DFT results

The silicon-titanium pair (Si$_{N}$–Ti$_{Si}$) in β-silicon nitride (charge-state-specific ground-state geometry) was studied in hybrid DFT (HSE06) (remark: the supercell may bias an open shell's anisotropy; not checked against measurements), where its ε(+1/0) − E$_{VBM}$ at ΔV/V = -1.5% (hydrostatic) equals 2.230 eV, its ε(+1/0) − E$_{VBM}$ at ΔV/V = +1.5% (hydrostatic) equals 2.856 eV, its thermodynamic transition level ε(+1/0) relative to the valence band maximum under +2% biaxial strain in the (001) plane equals 3.115 eV, its thermodynamic transition level (+1/0) relative to the valence band maximum, uniaxial stress along [100] giving -1% strain, energetically preferred orientation equals 2.552 eV and its thermodynamic transition level (+1/0) relative to the valence band maximum, uniaxial stress along [100] giving +1% strain, energetically preferred orientation equals 2.740 eV. The carbon-chlorine pair (C$_{Al}$–Cl$_{O}$) in corundum (alumina) (charge-state-specific ground-state geometry) was studied in hybrid DFT (HSE06) (remark: the supercell may bias an open shell's anisotropy; not checked against measurements), where its ε(+2/+1) − E$_{VBM}$ at ΔV/V = -1.5% (hydrostatic) equals 4.015 eV, its ε(+2/+1) − E$_{VBM}$ at ΔV/V = +1.5% (hydrostatic) equals 4.215 eV, its thermodynamic transition level ε(+2/+1) relative to the valence band maximum under -2% biaxial strain in the (001) plane equals 4.354 eV, its thermodynamic transition level ε(+2/+1) relative to the valence band maximum under +2% biaxial strain in the (001) plane equals 3.669 eV, its thermodynamic transition level (+2/+1) relative to the valence band maximum, uniaxial stress along [100] giving -1% strain, energetically preferred orientation equals 4.174 eV and its thermodynamic transition level (+2/+1) relative to the valence band maximum, uniaxial stress along [100] giving +1% strain, energetically preferred orientation equals 4.030 eV. Mg on Ga's site next to Zn on Ga's site in wurtzite GaN [P63mc] (in its lowest form at each charge) was studied in hybrid DFT (HSE06) (remark: its two charges lie on unlike sites or axes; not checked against measurements), where its ε(0/-1) − E$_{VBM}$ at ΔV/V = -1.5% (hydrostatic) equals 0.274 eV, its ε(0/-1) − E$_{VBM}$ at ΔV/V = +1.5% (hydrostatic) equals 0.266 eV, its thermodynamic transition level ε(0/-1) relative to the valence band maximum under -2% biaxial strain in the (001) plane equals 0.184 eV, its thermodynamic transition level ε(0/-1) relative to the valence band maximum under +2% biaxial strain in the (001) plane equals 0.255 eV, its thermodynamic transition level (0/-1) relative to the valence band maximum, uniaxial stress along [100] giving -1% strain, energetically preferred orientation equals 0.199 eV and its thermodynamic transition level (0/-1) relative to the valence band maximum, uniaxial stress along [100] giving +1% strain, energetically preferred orientation equals 0.250 eV. The nitrogen-silicon pair (N$_{O}$–Si$_{Y}$) in cubic yttrium oxide (charge-state-specific ground-state geometry) was studied in hybrid DFT (HSE06) (remark: its two charges lie on unlike sites or axes; not checked against measurements), where its ε(0/-2) − E$_{VBM}$ at ΔV/V = -1.5% (hydrostatic) equals 5.022 eV, its ε(0/-2) − E$_{VBM}$ at ΔV/V = +1.5% (hydrostatic) equals 4.809 eV, its charge transition level ε(0/-2) relative to the VBM at -2% biaxial strain in the (001) plane, most favorable defect orientation equals 5.041 eV, its charge transition level ε(0/-2) relative to the VBM at +2% biaxial strain in the (001) plane, most favorable defect orientation equals 4.756 eV, its thermodynamic transition level (0/-2) relative to the valence band maximum, uniaxial stress along [110] giving -1% strain, energetically preferred orientation equals 4.911 eV and its thermodynamic transition level (0/-2) relative to the valence band maximum, uniaxial stress along [110] giving +1% strain, energetically preferred orientation equals 4.861 eV. Within hybrid DFT (HSE06), the carbon-magnesium pair (C$_{O}$–Mg$_{Si}$) in alpha-quartz silica (charge-state-specific ground-state geometry) (remark: the spin is unsure; the supercell may bias an open shell's anisotropy; depends on the cell's size; its two charges lie on unlike sites or axes; not checked against measurements) is found to have an ε(0/-1) − E$_{VBM}$ at ΔV/V = -1.5% (hydrostatic) of 5.087 eV, an ε(0/-1) − E$_{VBM}$ at ΔV/V = +1.5% (hydrostatic) of 5.024 eV, a thermodynamic transition level ε(0/-1) relative to the valence band maximum under -2% biaxial strain in the (001) plane of 5.100 eV, a thermodynamic transition level (0/-1) relative to the valence band maximum, uniaxial stress along [100] giving -1% strain, energetically preferred orientation of 5.077 eV and a thermodynamic transition level (0/-1) relative to the valence band maximum, uniaxial stress along [100] giving +1% strain, energetically preferred orientation of 5.047 eV. The aluminum-platinum pair (Al$_{Si}$–Pt$_{Si}$) in diamond cubic silicon (charge-state-specific ground-state geometry) was studied in hybrid DFT (HSE06) (remark: the spin is unsure), where its ε(0/-1) − E$_{VBM}$ at ΔV/V = -1.5% (hydrostatic) equals 0.624 eV, its ε(0/-1) − E$_{VBM}$ at ΔV/V = +1.5% (hydrostatic) equals 0.648 eV, its charge transition level ε(0/-1) relative to the VBM at -2% biaxial strain in the (001) plane, most favorable defect orientation equals 0.432 eV, its charge transition level ε(0/-1) relative to the VBM at +2% biaxial strain in the (001) plane, most favorable defect orientation equals 0.421 eV, its thermodynamic transition level (0/-1) relative to the valence band maximum, uniaxial stress along [110] giving -1% strain, energetically preferred orientation equals 0.532 eV and its thermodynamic transition level (0/-1) relative to the valence band maximum, uniaxial stress along [110] giving +1% strain, energetically preferred orientation equals 0.544 eV. Within hybrid DFT (HSE06), P on Si's site next to Y on Zr's site in ZrSiO4 [I41/amd] (in its lowest form at each charge) (remark: the pair may not be bound; its two charges lie on unlike sites or axes; not checked against measurements) is found to have an ε(0/-2) − E$_{VBM}$ at ΔV/V = -1.5% (hydrostatic) of 5.984 eV, an ε(0/-2) − E$_{VBM}$ at ΔV/V = +1.5% (hydrostatic) of 5.823 eV, a thermodynamic transition level ε(0/-2) relative to the valence band maximum under -2% biaxial strain in the (001) plane of 5.917 eV, a thermodynamic transition level ε(0/-2) relative to the valence band maximum under +2% biaxial strain in the (001) plane of 5.885 eV, a thermodynamic transition level (0/-2) relative to the valence band maximum, uniaxial stress along [100] giving -1% strain, energetically preferred orientation of 5.906 eV and a thermodynamic transition level (0/-2) relative to the valence band maximum, uniaxial stress along [100] giving +1% strain, energetically preferred orientation of 5.903 eV. Within hybrid DFT (HSE06), Ca on Al's site next to Li on Al's site in wurtzite AlN [P63mc] (in its lowest form at each charge) (remark: its two charges lie on unlike sites or axes; not checked against measurements) is found to have an ε(0/-2) − E$_{VBM}$ at ΔV/V = -1.5% (hydrostatic) of 1.680 eV, an ε(0/-2) − E$_{VBM}$ at ΔV/V = +1.5% (hydrostatic) of 1.654 eV, a thermodynamic transition level ε(0/-2) relative to the valence band maximum under -2% biaxial strain in the (001) plane of 2.029 eV, a thermodynamic transition level ε(0/-2) relative to the valence band maximum under +2% biaxial strain in the (001) plane of 1.317 eV, a thermodynamic transition level (0/-2) relative to the valence band maximum, uniaxial stress along [100] giving -1% strain, energetically preferred orientation of 1.792 eV and a thermodynamic transition level (0/-2) relative to the valence band maximum, uniaxial stress along [100] giving +1% strain, energetically preferred orientation of 1.634 eV. The arsenic-zinc pair (As$_{Ga}$–Zn$_{Ga}$) in zinc blende gallium arsenide [F$\bar{4}$3m] (charge-state-specific ground-state geometry) was studied in hybrid DFT (HSE06), where its ε(0/-1) − E$_{VBM}$ at ΔV/V = -1.5% (hydrostatic) equals 1.094 eV, its ε(0/-1) − E$_{VBM}$ at ΔV/V = +1.5% (hydrostatic) equals 1.042 eV, its charge transition level ε(0/-1) relative to the VBM at -2% biaxial strain in the (001) plane, most favorable defect orientation equals 1.010 eV, its charge transition level ε(0/-1) relative to the VBM at +2% biaxial strain in the (001) plane, most favorable defect orientation equals 0.878 eV, its thermodynamic transition level (0/-1) relative to the valence band maximum, uniaxial stress along [110] giving -1% strain, energetically preferred orientation equals 1.006 eV and its thermodynamic transition level (0/-1) relative to the valence band maximum, uniaxial stress along [110] giving +1% strain, energetically preferred orientation equals 1.011 eV. Within hybrid DFT (HSE06), the carbon-tantalum pair (C$_{O}$–Ta$_{Hf}$) in polar orthorhombic hafnium oxide [Pca2$_1$] (charge-state-specific ground-state geometry) (remark: its two charges lie on unlike sites or axes; not checked against measurements) is found to have an ε(+3/-1) − E$_{VBM}$ at ΔV/V = -1.5% (hydrostatic) of 2.840 eV, an ε(+3/-1) − E$_{VBM}$ at ΔV/V = +1.5% (hydrostatic) of 2.856 eV, a thermodynamic transition level ε(+3/-1) relative to the valence band maximum under -2% biaxial strain in the (001) plane of 2.800 eV, a thermodynamic transition level ε(+3/-1) relative to the valence band maximum under +2% biaxial strain in the (001) plane of 2.885 eV, a (+3/-1) charge transition level above the VBM at -1% strain under uniaxial stress along [100] of 2.832 eV and a (+3/-1) charge transition level above the VBM at +1% strain under uniaxial stress along [100] of 2.858 eV. Within hybrid DFT (HSE06), the boron-fluorine pair (B$_{Si}$–F$_{O}$) in zircon-type hafnium silicate (charge-state-specific ground-state geometry) (remark: the pair may not be bound; not checked against measurements) is found to have an ε(0/-2) − E$_{VBM}$ at ΔV/V = -1.5% (hydrostatic) of 6.547 eV, an ε(0/-2) − E$_{VBM}$ at ΔV/V = +1.5% (hydrostatic) of 6.448 eV, a thermodynamic transition level ε(0/-2) relative to the valence band maximum under -2% biaxial strain in the (001) plane of 6.487 eV, a thermodynamic transition level ε(0/-2) relative to the valence band maximum under +2% biaxial strain in the (001) plane of 6.497 eV, a thermodynamic transition level (0/-2) relative to the valence band maximum, uniaxial stress along [100] giving -1% strain, energetically preferred orientation of 6.504 eV and a thermodynamic transition level (0/-2) relative to the valence band maximum, uniaxial stress along [100] giving +1% strain, energetically preferred orientation of 6.507 eV. The chlorine-titanium pair (Cl$_{C}$–Ti$_{Si}$) in 4H-silicon carbide (charge-state-specific ground-state geometry) was studied in hybrid DFT (HSE06) (remark: the spin is unsure; not checked against measurements), where its ε(+2/+1) − E$_{VBM}$ at ΔV/V = -1.5% (hydrostatic) equals 2.203 eV, its ε(+2/+1) − E$_{VBM}$ at ΔV/V = +1.5% (hydrostatic) equals 2.143 eV, its thermodynamic transition level ε(+2/+1) relative to the valence band maximum under -2% biaxial strain in the (001) plane equals 2.143 eV, its thermodynamic transition level ε(+2/+1) relative to the valence band maximum under +2% biaxial strain in the (001) plane equals 1.998 eV, its thermodynamic transition level (+2/+1) relative to the valence band maximum, uniaxial stress along [100] giving -1% strain, energetically preferred orientation equals 2.107 eV and its thermodynamic transition level (+2/+1) relative to the valence band maximum, uniaxial stress along [100] giving +1% strain, energetically preferred orientation equals 2.118 eV. Within hybrid DFT (HSE06), Mg on Ga's site next to a vacancy of Ga in zinc-blende GaP [F-43m] (in its lowest form at each charge) (remark: the pair may not be bound; not checked against measurements) is found to have an ε(-3/-4) − E$_{VBM}$ at ΔV/V = -1.5% (hydrostatic) of 1.727 eV, an ε(-3/-4) − E$_{VBM}$ at ΔV/V = +1.5% (hydrostatic) of 1.698 eV, a charge transition level ε(-3/-4) relative to the VBM at -2% biaxial strain in the (001) plane, most favorable defect orientation of 1.772 eV, a charge transition level ε(-3/-4) relative to the VBM at +2% biaxial strain in the (001) plane, most favorable defect orientation of 1.585 eV, a thermodynamic transition level (-3/-4) relative to the valence band maximum, uniaxial stress along [110] giving -1% strain, energetically preferred orientation of 1.727 eV and a thermodynamic transition level (-3/-4) relative to the valence band maximum, uniaxial stress along [110] giving +1% strain, energetically preferred orientation of 1.679 eV. The arsenic-nitrogen pair (As$_{Ge}$–N$_{O}$) in tetragonal germanium dioxide (charge-state-specific ground-state geometry) was studied in hybrid DFT (HSE06) (remark: the supercell may bias an open shell's anisotropy; not checked against measurements), where its ε(+1/0) − E$_{VBM}$ at ΔV/V = -1.5% (hydrostatic) equals 1.529 eV, its ε(+1/0) − E$_{VBM}$ at ΔV/V = +1.5% (hydrostatic) equals 1.551 eV, its thermodynamic transition level ε(+1/0) relative to the valence band maximum under -2% biaxial strain in the (001) plane equals 1.540 eV, its thermodynamic transition level ε(+1/0) relative to the valence band maximum under +2% biaxial strain in the (001) plane equals 1.541 eV, its (+1/0) charge transition level above the VBM at -1% strain under uniaxial stress along [100] equals 1.547 eV and its (+1/0) charge transition level above the VBM at +1% strain under uniaxial stress along [100] equals 1.547 eV. Sn on Zn's site next to a vacancy of Zn in wurtzite ZnO [P63mc] (in its lowest form at each charge) was studied in hybrid DFT (HSE06) (remark: it may have changed its form; not checked against measurements), where its ε(+2/+1) − E$_{VBM}$ at ΔV/V = -1.5% (hydrostatic) equals 0.061 eV. An iron dopant on an indium site (Fe$_{In}$) in zinc blende indium phosphide [F$\bar{4}$3m] (charge-state-specific ground-state geometry) was studied in hybrid DFT (HSE06) (remark: a doubtful electronic state), where its ε(0/-1) − E$_{VBM}$ at ΔV/V = -1.5% (hydrostatic) equals 0.599 eV, its ε(0/-1) − E$_{VBM}$ at ΔV/V = +1.5% (hydrostatic) equals 0.579 eV, its thermodynamic transition level ε(0/-1) relative to the valence band maximum under -2% biaxial strain in the (001) plane equals 0.512 eV, its thermodynamic transition level ε(0/-1) relative to the valence band maximum under +2% biaxial strain in the (001) plane equals 0.441 eV, its (0/-1) charge transition level above the VBM at -1% strain under uniaxial stress along [110] equals 0.544 eV and its (0/-1) charge transition level above the VBM at +1% strain under uniaxial stress along [110] equals 0.553 eV. Within hybrid DFT (HSE06), the boron-germanium pair (B$_{C}$–Ge$_{C}$) in cubic diamond (carbon) (charge-state-specific ground-state geometry) is found to have an ε(+1/0) − E$_{VBM}$ at ΔV/V = -1.5% (hydrostatic) of 0.492 eV, an ε(+1/0) − E$_{VBM}$ at ΔV/V = +1.5% (hydrostatic) of 0.463 eV, a charge transition level ε(+1/0) relative to the VBM at -2% biaxial strain in the (001) plane, most favorable defect orientation of 0.413 eV, a charge transition level ε(+1/0) relative to the VBM at +2% biaxial strain in the (001) plane, most favorable defect orientation of 0.227 eV, a thermodynamic transition level (+1/0) relative to the valence band maximum, uniaxial stress along [110] giving -1% strain, energetically preferred orientation of 0.471 eV and a thermodynamic transition level (+1/0) relative to the valence band maximum, uniaxial stress along [110] giving +1% strain, energetically preferred orientation of 0.431 eV.